Compound & Space group & Case & Method & Remark & Result \\
\hline
As occupying an interfacial Si site in the coincidence-matched Si-terminated CoSi₂(111)/Ru(0001) heterostructure & - & energetically preferred site, coverage of one solute per 0.86 nm², surface cells matched 7:13, misorientation 5.2°, Ru in-plane strains 2% and 2% & DFT (r2SCAN) & an idealized interface, with no sites tried inside the Ru & distance between the arsenic solute and its closest cobalt neighbor 2.31 angstrom; distance between the arsenic solute and its closest ruthenium neighbor 2.47 angstrom; distance between the arsenic solute and its closest silicon neighbor 2.80 angstrom; net Bader charge of the As solute -0.13 e; volume of the Voronoi polyhedron around the As solute 13.6 Å^3 \\
SiO₂(101) surface in the α-cristobalite phase with a silanol number of 4.9 OH/nm² (single silanols) & - & etch step (*O)3Si(OCH3) + H2O(g) → (*O)2Si(OCH3)(OH) + *OH (H2O breaking the Si-O back bond), 1.63 nm² supercell & RPBE//r2SCAN+rVV10 & not checked against measurements & adsorption energy ΔE_ads of the unreacted species (more negative = more strongly bound) -0.35 eV; product energy relative to the separated reactants 1.26 eV; product energy relative to the separated reactants at the best site found 0.25 eV \\
MnCl₂ (101̄4) & - & reaction Mn* + 2 Cl* + PMe3(g) → Mn vacancy + MnCl2(PMe3)(g) at a top Mn atom (originally bonded to 5 Cl), surface unit cell of 1.58 nm² & rev-vdW-DF2//r2SCAN+rVV10 & not checked against measurements & total reaction energy per atom removed 1.25 eV \\
unsupported 8-cation-layer (101) slab cleaved from ferroelectric o-ZrO₂ (Pca21) & - & P along c, 2 F⁻ adsorbed on the P+ surface and 2 F substituting for O on the P− surface per 37 Å² & r2SCAN+rVV10 & not checked against measurements & percent change in the distance between cation planes 7 and 8 with respect to the bulk (counting from the positively polarized surface) -7.7 % \\
amorphous 5:1:6 indium-gallium-zinc oxide & - & O atom (of a hydroxyl; neighbours Zn at 2.07 Å (which has 4 O), Zn at 2.11 Å (4 O), In at 2.23 Å (5 O); H at 0.992 Å; 0.99 Å from the defect) at interstitial H (charge -1; as a hydroxyl; nearest metals Zn at 2.1 Å, In at 2.4 Å, Zn at 2.5 Å, Zn at 2.6 Å and Zn at 2.9 Å) & LAK on r2SCAN geometries & such values missed their lab check; a learned potential made the glass; the structure isn't a minimum in HSE06; it may ionize in a larger cell; metals trap two of the electrons, and in HSE06 such forms are almost never as stable as charge +1; includes a lasting rearrangement of the glass & ¹⁷O QCC (C_Q) -4.59 MHz; asymmetry parameter of the nuclear quadrupole interaction 0.43 \\
initially bare MgO(100), after adsorbing 8.5 HCl per nm² & - & 1.41 nm² cell & r2SCAN+rVV10 & a rebuilt layer, which a real surface needn't reach & q_Mg from Bader analysis before modification, averaged over surface Mg that will bond to 1 added Cl 1.74 e; ⟨q_Bader⟩ after modification, surface Mg coordinated by 1 added Cl 1.75 e; ⟨d(Mg–O)⟩ of the intact back bonds before modification for surface Mg bonded to 1 of the added Cl atoms 2.095 angstrom; mean bond distance from surface Mg carrying 1 added Cl to its back-bonded O neighbours, intact bonds, after modification 2.103 angstrom \\
dissociation of an isolated SiHFCl molecule into SiFCl and H⁻ upon capture of a free electron & - & - & B2GP-PLYP-D3(BJ)//ωB97X-D3(BJ) & not checked against measurements & E_th (thermochemical, 0 K) 1.37 eV \\
Mo(110) (clean surface) & - & F atom (bonded to Hf) of intact adsorbed HfF4, surface coverage 0.89 nm⁻² & RPBE ΔSCF on r2SCAN+rVV10 geometries & its lab check passed, but had no case like this & F 1s core-level binding energy relative to E_F (calibrated against one experimental peak) 684.63 eV \\
Cr on W's site beside O on Se's site in free-standing monolayer 2H-WSe2 & - & - & hybrid DFT (HSE06) & such sites, shapes and spins missed their lab check & shortest O–Cr bond length, charge state -1 1.99 angstrom; Bader charge of O for the defect in charge state -1 -1.17 e; net magnetic moment from spin at q = -2 2 μ_B; shortest Cr–O bond length, charge state -2 1.99 angstrom; Bader charge of Cr for the defect in charge state -2 1.25 e; shortest O–Cr bond length, charge state -2 1.99 angstrom \\
CaCu5 & P6/mmm & - & DFT (r2SCAN) & not checked against measurements & fraction of the Fermi surface area on open sheets 58 %; S_e,closed/S_FS (area ratio, closed electron pockets to total Fermi surface) 34 %; S_h,closed/S_FS (area ratio, closed hole pockets to total Fermi surface) 9 % \\
m-hafnium(IV) oxide & - & V(Hf) defect, net spin moment: 0 μB for charge -2, 1 μB for charge -3, metastable defect configuration for charge -3 & hybrid DFT (HSE06) & one charge is never the lowest (negative U); such values missed their lab check & structural relaxation energy of the q = -3 state from the atomic positions of the q = -2 state 4.03 eV \\
gas-phase dissociation Mn(MeCp) → Mn + MeCp & - & - & ωB97M-V//ωB97X-D3(BJ) & not checked against measurements; unsure, as CCSD(T) disagrees & bond dissociation energy (BDE) at 0 K 2.07 eV \\
corundum (aluminum(III) oxide) & - & Ruᵢ defect, charge +2, atom: Al with 6 O at 1.81 to 2.07 Å and 1 Ru at 2.27 Å, 2.3 Å from the defect & PBEsol ΔSCF on r2SCAN geometries & such values missed their lab check, which had only other elements & Al 2p core-level binding energy shift from the defect-free crystal 0.79 eV \\
single interstitial Re atom in a-TaN & - & optimized from starting points in the largest free-volume pockets, avg. over sites & DFT (r2SCAN) & not checked against measurements; a learned potential made the glass; the glass settled further at some sites & solution energy with bulk rhenium as the reference state 1.37 eV \\
N in place of one Rh atom 5.2 Å below the Rh(110) surface & - & N relaxes off the site & r2SCAN+rVV10 on rescaled rev-vdW-DF2 geometries & the same calculation in rev-vdW-DF2 missed its lab check on pure metals & substitutional incorporation energy (N source: gaseous NH₃ minus 3/2 H₂, Rh sink: crystalline Rh) 3.54 eV \\
Ni₄LuAs₂ & P4₂/mnm & r²SCAN geometry & DFT-PBEsol & - & average Fermi velocity 2.95 ×10⁵ m/s \\